DFT results

[r2SCAN+rVV10//rev-vdW-DF2] reaction SiH3I* → SiH2I* + H* on Si-terminated ZrSi2(021) (axes c < a < b) (remark: the same calculation in rev-vdW-DF2 missed its lab check): reaction barrier measured from the adsorbed reactant = 0.26 eV, ETS relative to the gas-phase reactant = -0.31 eV
[rev-vdW-DF2] dissociation of adsorbed Ti(CH3) into adsorbed Ti(CH2) and adsorbed H on the Si-terminated (021) surface of C49-TiSi2 (indexed with a < c < b) (remark: this method missed its lab check; the barrier may be too low, as DFT didn't follow the whole path): reaction barrier measured from the adsorbed reactant = 0.87 eV